{"compound": "Pt2 Se4 Te2 V1", "space_group": "C2/m, monoclinic", "system": "neutral vanadium-on-Te antisite defect, 27-atom host supercell, chemical potentials taken from the elemental phases", "method": "PET-OMat-S (machine-learned potential)", "remark": "doubtful: it includes the strain energy of another functional's geometry", "formation energy [eV]": 1.35}
{"compound": "Mg1 Pt2 Zr2", "space_group": "P4/mbm, tetragonal", "system": "neutral Zr vacancy, 30-atom host supercell, chemical potentials taken from the elemental phases", "method": "MACE-MPA-0 (machine-learned potential)", "formation energy [eV]": 3.19}
{"compound": "Co1 P1 Sc1", "space_group": "Pnma, orthorhombic", "system": "neutral Sc vacancy, 24-atom host supercell, chemical potentials taken from the elemental phases", "method": "MACE-MPA-0 (machine-learned potential)", "formation energy [eV]": 3.28}
{"compound": "Mo1 Se2 Te4 W2", "space_group": "P3m1, trigonal", "system": "neutral Te-on-Se antisite defect (site 1 of 2), 36-atom host supercell, chemical potentials taken from the elemental phases", "method": "PET-OMAD-S (machine-learned potential)", "remark": "doubtful: it includes the strain energy of another functional's geometry", "formation energy [eV]": 0.60}
{"compound": "Au2 Ge2 La1", "space_group": "P4/nmm, tetragonal", "system": "neutral Ge vacancy (5-fold site), 30-atom host supercell, chemical potentials taken from the elemental phases", "method": "DFT (r2SCAN)", "remark": "doubtful", "formation energy [eV]": 1.59}
{"compound": "Ga3 Pd1 Sr3", "space_group": "P-1, triclinic", "system": "neutral Sr vacancy (next to 5 Ga and 3 Pd), 28-atom host supercell, chemical potentials taken from the elemental phases", "method": "DFT (r2SCAN)", "formation energy [eV]": 2.22}
{"compound": "Fe1 Hf2 Pt1 Sb2", "space_group": "I-42d, tetragonal", "system": "neutral Hf-on-Fe antisite defect, 24-atom host supercell, chemical potentials taken from the elemental phases", "method": "DFT (r2SCAN)", "formation energy [eV]": 4.39}
{"compound": "Bi2 Sb4 Se1 Te8", "system": "neutral Se-on-Sb antisite defect (site 3 of 4) in a sheet, 30-atom host supercell, chemical potentials taken from the elemental phases", "method": "DFT (PBEsol)", "formation energy [eV]": 1.17}
{"compound": "Cu1 In5 Y1", "space_group": "P4/mmm, tetragonal", "system": "neutral Y vacancy, 28-atom host supercell, chemical potentials taken from the elemental phases", "method": "hybrid DFT (HSE06)", "remark": "doubtful: it includes the strain energy of another functional's geometry", "formation energy [eV]": 2.17}
{"compound": "Mo7 Pt3 W2", "space_group": "Pm, monoclinic", "system": "neutral Pt-on-W antisite defect, 24-atom host supercell, chemical potentials taken from the elemental phases", "method": "optB88-vdW", "remark": "doubtful: it includes the strain energy of another functional's geometry", "formation energy [eV]": -0.86}
{"compound": "F6 Ga1 Ni1 Tl1", "space_group": "P312, trigonal", "system": "neutral F vacancy, 27-atom host supercell, chemical potentials taken from the elemental phases", "method": "r²SCAN+rVV10", "formation energy [eV]": 5.31}
{"compound": "Au1 Cu1 Ge2 La1", "space_group": "I-4m2, tetragonal", "system": "neutral Au-on-La antisite defect, 25-atom host supercell, chemical potentials taken from the elemental phases", "method": "DFT (PBEsol)", "formation energy [eV]": 4.55}
{"compound": "Ag6 Ca1 Y2", "space_group": "P6/mmm, hexagonal", "system": "neutral H interstitial, 27-atom host supercell, chemical potentials taken from the elemental phases", "method": "DFT (PBEsol)", "formation energy [eV]": -0.18}
{"compound": "Al5 As2 P1 Sb2", "space_group": "R3m, rhombohedral", "system": "neutral Sb-on-As antisite defect (site 1 of 2), 70-atom host supercell, chemical potentials taken from the elemental phases", "method": "hybrid DFT (HSE06)", "remark": "doubtful: it includes the strain energy of another functional's geometry", "formation energy [eV]": 0.67}
{"compound": "S1 Se2 Sr3", "space_group": "P-3m1, trigonal", "system": "neutral Se-on-S antisite defect, 24-atom host supercell, chemical potentials taken from the elemental phases", "method": "rev-vdW-DF2", "remark": "doubtful: it includes the strain energy of another functional's geometry", "formation energy [eV]": 0.47}
{"compound": "Ge5 Si2", "space_group": "Imma, orthorhombic", "system": "neutral Si vacancy, 28-atom supercell, Si-rich conditions", "method": "DFT (LDA)", "remark": "doubtful: it includes the strain energy of another functional's geometry", "formation energy [eV]": 2.22}
{"compound": "Al2 As3 In4 P3", "space_group": "R3, rhombohedral", "system": "neutral P vacancy, 24-atom host supercell, chemical potentials taken from the elemental phases", "method": "DFT (PBEsol)", "formation energy [eV]": 2.95}
{"compound": "Ge1 Si2", "space_group": "P63/mmc, hexagonal", "system": "neutral interstitial Ge, 36-atom supercell, Si-rich conditions", "method": "PET-OMat-S (machine-learned potential)", "formation energy [eV]": 2.87}
{"compound": "Ge7 Si6 Sn3", "space_group": "Cm, monoclinic", "system": "neutral Ge-on-Si antisite defect (site 6 of 6), 48-atom host supercell, chemical potentials taken from the elemental phases", "method": "PET-OMAD-S (machine-learned potential)", "formation energy [eV]": -0.06}
{"compound": "Ba1 O6 Os1 Te1", "space_group": "P312, trigonal", "system": "neutral Ne interstitial, 27-atom host supercell, chemical potentials taken from the elemental phases", "method": "DFT (PBEsol)", "formation energy [eV]": 0.71}
{"compound": "As3 Nb8 P5", "space_group": "Cmm2, orthorhombic", "system": "neutral As vacancy (site 1 of 2), 32-atom host supercell, chemical potentials taken from the elemental phases", "method": "DFT (r2SCAN)", "formation energy [eV]": 3.83}
{"compound": "C2 Li1 O6 Sc1", "space_group": "R-3, rhombohedral", "system": "neutral O vacancy, 30-atom host supercell, chemical potentials taken from the elemental phases", "method": "DFT (r2SCAN)", "formation energy [eV]": 4.85}
{"compound": "double perovskite Ba2CdTeO6", "system": "neutral Ba vacancy, 30-atom host supercell, chemical potentials taken from the elemental phases", "method": "DFT (PBEsol)", "formation energy [eV]": 9.32}
{"compound": "Sc5PtNi4", "space_group": "P4/mmm", "system": "neutral Sc vacancy (site 3 of 3), 40-atom cell, from the pure elements", "method": "PET-MAD-S 1.6 (machine-learned potential)", "formation energy [eV]": 2.83}